First-principles data

compound, space group, system, observed, functional, remark, result
MgZnO2, P3m1, -, "Mg0.5Zn0.5O (alloy): band gap 4.5 eV (film, metastable solid solution)", HSE06, -, calculated band gap 3.50 eV
Cs2Pb2Sn2O7, P-3, -, -, PBEsol, -, a 6.220 Å; unit-cell edge length c 8.797 Å; ρ_calc 5.801 g cm⁻³; average nearest-neighbor distance 2.172 Å; mean interatomic distance between cesium and its 9 nearest neighbouring atoms 3.226 Å
Hf2Ta3C5, C2/m, "neutral Ta-on-Hf antisite, 30-atom cell", -, PBEsol, -, mean outward relaxation of the nearest neighbours around the defect -0.032 Å; largest atomic shift in the host crystal 0.035 Å
Al3InAsSb3, R3m, -, -, PBEsol, -, cell volume per atom 28.8 Å3/atom
Na3LiH8O4Cl4, C2/m, -, -, SevenNet-0 (machine-learned potential), -, cell volume per atom 13.7 Å3/atom
Li5GaN2Te, P4/mmm, "Sb on the Te site, sublattice concentration 1/4", -, SevenNet-0 (machine-learned potential), -, substitution energy E_sub 0.55 eV
Fe3Co2, -, "(0001) film, about 8 Å thick ({111} on the underlying cubic axes), with Pd for the outermost Co", -, PW91, -, D(E) averaged from about 0.2 eV below to about 0.2 eV above E_F 0.994 states/eV per atom; spin polarization near the Fermi level -72.23 %; largest atomic spin magnetic moment 2.859 Bohr magnetons
(11-20)-oriented TiNbCN surface, R3m, 9.2 Å slab, -, PBEsol, doubtful, D(E) averaged from about 0.2 eV below to about 0.2 eV above E_F 0.326 states/eV per atom